DFT results

[DFT (r2SCAN)] Hf at the Σ9 (221)[1-10] symmetric tilt grain boundary in bcc Mo, one solute atom per 0.89 nm² (remark: not checked against measurements): free-surface segregation energy from a substitutional site in bulk Mo (negative if bound) (solute at its most stable site on either fracture surface) = -0.76 eV